Calculated properties

At the RPBE on rescaled PBEsol geometries level, adsorbed atomic Cl on the (111) surface of Rh [Fm-3m] (unreconstructed, with the B step (close-packed, with a triangular microfacet), on the vicinal (332) surface with terraces 12.3 Å wide, one Cl per 8.0 Å of step, with Cl in the terrace's middle, in an hcp hollow, bonded to 3 Rh of the terrace) (remark: not checked against measurements) shows a relative energy ΔE with respect to the most favorable terrace site of 0.10 eV.
At the r²SCAN+rVV10 on rescaled PBEsol geometries level, adsorbed atomic Br on the (0001) surface of Ru [P63/mmc] (unreconstructed, with the A step (close-packed, with a square microfacet), on the vicinal (01-19) surface with terraces 10.5 Å wide on average, between A and B steps in turn, one Br per 8.1 Å of step, with Br at the step, in an hcp hollow, bonded to 2 Ru of the step's edge and 1 Ru of the terrace) (remark: not checked against measurements) shows a relative energy ΔE with respect to the most favorable terrace site of -0.06 eV.